First-principles data

Formula  Symmetry  Case  Functional  Remark  Result
Gd2Ti2O7  Fd-3m  Sc substituting for Ti, 1 in 8  GGA-PBEsol  -  unit cell dimension a 10.16 Å; doped-site bond distance d_avg, averaged over the 6 nearest neighbours 2.077 Å; lattice volume change on a per-atom basis 0.953 %
AsBa2GaP  Pmmn  (100) face, 8.6 Å film  rMS-RPBEl  -  VBM depth below vacuum 3.62 eV
GdPd2SiGe  Cmcm  -  r²SCAN  -  average volume per atom 17.8 Å^3/atom
CoRhZnB  P21  -  GGA-PBEsol  -  electronic density of states near the Fermi level (within about 0.4 eV) 0.631 states/eV per atom; formation energy referenced to the Cmcm phases of Rh2ZnB and Co2ZnB 38.82 meV per atom
C2N3Ti8  C2/m  (110) face, 5.1 Å film  r²SCAN  -  vacuum work function 3.47 eV
AgSe2Y  P-3m1  (11-20) face, 4.0 Å film  mBEEF  -  theoretical direct band gap 1.930 eV
LaScB2O6  R-3  -  HSE  -  theoretical largest gap near EF 6.680 eV; theoretical energy separation between the highest filled and lowest empty states 6.680 eV
BI12Zr6  R-3  neutral zirconium-site vacancy, 38-atom cell  HSE  -  electronic density of states near the Fermi level (within about 0.4 eV) 0.080 states/eV per atom
Mg4In5Ga  P4/mmm  -  r²SCAN  -  E_form -0.09 eV per atom
chalcopyrite As2GeZn  -  tantalum incorporated on the germanium sublattice, 6.25% Ta  r²SCAN  -  unit cell dimension a 5.674 Å; unit cell dimension c 11.24 Å; doped-site bond distance d_avg, averaged over the 4 nearest neighbours 2.483 Å; lattice volume change on a per-atom basis 0.437 %
CaNb2O6Sr  I-42m  (100) face, 11.2 Å film  MACE-MPA-0 (machine-learned potential)  -  γ_surf 0.93 J m⁻²
Bi2CTi6  I4/mmm  (101) face, 9.7 Å film  WC  doubtful: it includes the strain energy of another functional's geometry  γ_surf 1.36 J m⁻²
Nb2Rh3Zn  P4/mmm  (110) face, 6.1 Å film  LDA  -  electronic density of states near the Fermi level (within about 0.2 eV) 0.852 states/eV per atom
CuLaO3  Ama2  (010) face, 19.0 Å film  r2SCAN+rVV10  -  electron affinity (EA) 4.05 eV
Ca2Pd2Si  Fdd2  neutral silicon-site vacancy, 30-atom cell, from the pure elements  MS1  doubtful: it includes the strain energy of another functional's geometry  defect formation energy 2.28 eV
CoNiSi2Zr2  Pmc21  -  GGA-PBEsol  -  average volume per atom 14.5 Å^3/atom
MgSbSe2Br  C2/m  (100) surface, 13.0 Å film  HISS+SOC  -  theoretical direct band gap 1.913 eV
monoclinic O2Zr  P21/c  rhodium incorporated on the zirconium sublattice, 1 in 8  r²SCAN  -  net spin magnetisation per cell 0.998 μB; maximum site-projected spin moment 0.636 μB
Mo3S4Te4W  Pmm2  neutral tellurium-site vacancy (next to 2 Mo and 1 W), 24-atom cell  r2SCAN+rVV10  -  theoretical largest gap near EF 0.225 eV; theoretical energy separation between the highest filled and lowest empty states 0.225 eV
Cu2NiSr  R-3m  (10-10) face, 4.7 Å film  r²SCAN  -  electronic density of states near the Fermi level (within about 0.2 eV) 0.490 states/eV per atom
AgLaSeTe  R-3m  -  mBEEF  -  orientationally averaged effective hole mass (harmonic average) 0.833 m_0
Ca2MgWO6  P21/c  (010) surface, 5.6 Å film  HISS+SOC  -  electron affinity (EA) 1.50 eV
Ba2IrNiZn6  R-3m  (11-20) face, 6.6 Å film  GGA-PBEsol  -  electronic density of states near the Fermi level (within about 0.2 eV) 0.511 states/eV per atom
Ni7Pt3  Pmm2  -  PBEsol+DMFT  -  long-time d-shell moment in the paramagnet (maximum over sites) 0.390 μB; largest instantaneous d-shell moment m_inst 1.063 μB; quasiparticle mass enhancement factor m*/mb 2.144